double perovskite La2MgGeO6, temperature: 300 by r²SCAN → c-axis lattice thermal conductivity at 300 K from the Boltzmann transport equation with r2SCAN 3.75 W/mK
BeAlF5 (space group No. 15), temperature: 300 by r²SCAN → c-axis lattice thermal conductivity at 300 K from the Boltzmann transport equation with r2SCAN 10.61 W/mK